DFT results

| Compound | Symmetry | Case | Theory | Calculated direct gap E_g,dir [eV] |
|---|---|---|---|---|
| Na3TeO3F3 | R3 | pressurized to 3 GPa | mBJ | 5.400 |